Crystal, System, Method, Remark, q_IAO(C) in the ground state [e]
SiO2 on a 4H-SiC(11-20) substrate, C atom (bonded to 4 Si at 1.85 to 1.91 Å; 3.1 Å from the defect's centre; 6.8 Å into the 4H-SiC from the other interface) at Si on C's site (charge +1; spin moment 1 μB; 6.9 Å into the 4H-SiC from the interface) in a stack, DFT-HSE06, one small model of the interface, -1.02